First-principles data

Al(CH₃)₃* on Al-terminated θ-CuAl₂(001) with 6.8 I* per nm² already present, periodic surface cell of 1.46 square nanometres
functional: rev-vdW-DF2
remark: the surface itself rearranges
aluminum–carbon bond length in the adsorbate: 1.98 Å

Al(N(CH3)2)Cp adsorbed on Al-terminated NiAl(100)
functional: rev-vdW-DF2
remark: an adsorbate's ring lies on the surface, and has nearly left its metal
aluminum–carbon bond length in the adsorbate: 1.98 Å